{"formula": "CaMgPd", "sg": "Pnma", "case": "(010) surface, 8.6 Å film", "xc": "HSE", "work function φ [eV]": 3.29}
{"formula": "tetragonal Mg2TaPt3", "sg": "P4/mmm", "case": "(101) facet, 11.1 Å thick", "xc": "r2SCAN+SOC", "work function φ [eV]": 4.24}
{"formula": "trigonal Mn6CN2", "sg": "P-31m", "case": "(11-20) facet, 4.7 Å thick", "xc": "GGA-PBEsol", "work function φ [eV]": 3.79}
{"formula": "La3Pd6Zn2Al", "sg": "P-3m1", "case": "(10-10) surface, 9.8 Å film", "xc": "WC", "work function φ [eV]": 3.08}
{"formula": "Ir2NiGe4", "case": "(001) film, about 11 Å thick (on the ordered crystal's own axes), with Ru for the outermost Ir", "xc": "r²SCAN", "work function φ [eV]": 4.41}
{"formula": "hexagonal MgYZn", "sg": "P-62m", "case": "(10-10) facet, 12.9 Å thick", "xc": "r²SCAN", "work function φ [eV]": 3.11}
{"formula": "BaIr2Sn2", "case": "film, in (010) orientation,, thickness t ≈ 12 Å (ordered-cell indices), Si substitution at the outermost Sn sites", "xc": "r²SCAN", "work function φ [eV]": 3.75}
{"formula": "hexagonal HfNiAl", "sg": "P-62m", "case": "(10-10) facet, 5.9 Å thick", "xc": "r²SCAN", "work function φ [eV]": 3.96}